Calculations on a lead-on-thallium substitution in Tl$_{2}$ZrBr$_{6}$ (C2/m) (1 of 8 replaced) with r²SCAN yield a substitution energy of 1.47 eV. Calculations on Hf$_{4}$Zr$_{4}$CN (C2/m) with LDA (remark: doubtful: it includes the strain energy of another functional's geometry) yield an energy of formation of -0.66 eV/atom. Calculations on a neutral Al vacancy in PtAuAl4 (P4/mmm) (24-atom cell) with r²SCAN yield a density of states within about 0.4 eV of the Fermi level of 0.326 states/eV per atom. Calculations on the neutral cesium self-interstitial in Cs$_{2}$PdSeTe (Imm2) (35-atom simulation cell) with HSE yield a calculated widest gap near the Fermi level of 1.468 eV and a calculated gap between filled and empty levels of 0.000 eV. Calculations on a zinc-on-germanium substitution in L12 Fe$_{3}$Ge (x_Zn = 12.5%) with PBEsol+DMFT yield a largest lasting moment of a d shell in the paramagnet of 1.785 μB and a largest instantaneous moment of a d shell of 2.323 μB. Calculations on the (010) surface of Co7Ga3 (C2/m) (4.0 Å film) with HSE (remark: doubtful: the cells may be in different spin or electronic states, so their differences needn't come from the stated change) yield a net moment of 1.29 μB/atom. Calculations on HfTaC$_{2}$ (R$\bar{3}$m) with GGA-PBEsol yield a density of states within about 0.4 eV of the Fermi level of 0.267 states/eV per atom. Calculations on Ca$_{2}$Cu$_{2}$Sn (010) (C2/c) (5.6 Å slab) with HSE yield a calculated band gap of 0.00 eV. Calculations on CaYAsS (R3m) with PET-MAD-S 1.6 (machine-learned potential) yield a volume of 24.4 Å³/atom. With r2SCAN+D3(BJ), we obtain for SbAs$_{5}$S$_{3}$Se$_{6}$ (Cm) an onset of strong absorption (10 per μm) of 1.270 eV, a reflectance at 589 nm of 55.32 %, a refractive index at 589 nm of 5.367, an extinction coefficient at 589 nm of 2.740, a refractive index at 193 nm of 0.783 and an extinction coefficient at 193 nm of 1.628. Calculations on Sr$_{2}$AlBiO$_{6}$ (100) (I4/m) (5.6 Å slab) with LDA (remark: doubtful: it includes the strain energy of another functional's geometry) yield a surface energy of 1.30 J/m2. With HISS, we obtain for a freestanding sheet of In$_{2}$SeS (Pmn2$_{1}$) (number of layers: 1) a calculated band gap of 2.85 eV.